Calculations on Br2 Ca1 Cl2 (P$\bar{1}$) with r²SCAN+D4 (remark: doubtful: it includes the strain energy of another functional's geometry) yield an E$_{mix}$ (ref. CaCl$_4$ and CaBr$_4$, both P$\bar{1}$) of -10.43 meV/atom.